Sr2SnN (strontium tin nitride) (space group #63) by DFT-r2SCAN => maximum-to-median ratio of the three plasma frequency components, calculated with r2SCAN 2.1
AuTe2Br (space group #63) by DFT-r2SCAN => maximum-to-median ratio of the three plasma frequency components, calculated with r2SCAN 1.4